trigonal MgCdZnTe₃ in P3m1 was studied in DFT (PBEsol), where its orientationally averaged effective hole mass (harmonic average) equals 0.230 mₑ, its Voigt–Reuss–Hill shear modulus equals 15.13 GPa, its modulus of elasticity (Hill average) equals 40.50 GPa, its elastic tensor component C11 equals 65.33 GPa and its elastic tensor component C12 equals 30.92 GPa.

tetragonal CSi₅N₈ in I4̄ (uniaxial strain ε = -0.5% along [001]) was studied in DFT-LDA (remark: doubtful), where its orientationally averaged effective hole mass (harmonic average) equals 1.450 mₑ.

Within DFT (PBEsol), monoclinic ordered Ga₀.₅Al₁.₅O₃ in Cm (biaxially strained by +1.5% in the (001) plane, cell otherwise fixed) (remark: doubtful) is found to have an orientationally averaged effective hole mass (harmonic average) of 4.180 mₑ.

Within DFT-LDA, rhombohedral InAlMgO₄ in R3m is found to have an orientationally averaged effective hole mass (harmonic average) of 2.574 mₑ.